First-principles data

With PBEsol, we obtain for NbTiSr₂O₆ in P4/mmm (uniaxial [001] strain of +1.2%) a volume of 12.5 Å³/atom. Calculations on ZrHfN in Cmmm (uniaxial [010] strain of -1%) with vdW-DF-cx yield a volume of 15.5 Å³/atom. Calculations on Ru₃NbZr₂Si₃ in Amm2 with PET-OMAD-S (machine-learned potential) yield a volume of 15.2 Å³/atom. With PBEsol, we obtain for ZrGeSiO6 in P2 a volume of 18.3 Å³/atom. With rigid-ion Morse (force field), we obtain for GeSiO₄ in Ima2 a volume of 21.2 Å³/atom. Calculations on PtHfTe₄ in P2/m with rev-vdW-DF2 yield a volume of 28.3 Å³/atom. Calculations on Pb3SnTi2O9 in Pmm2 (+3.6% biaxial strain in the (010) plane) with PBE yield a volume of 15.3 Å³/atom. With PET-OMat-S (machine-learned potential), we obtain for Nd2Li3Ag in R-3m (+1% uniaxial strain along [0001]) a volume of 23.3 Å³/atom.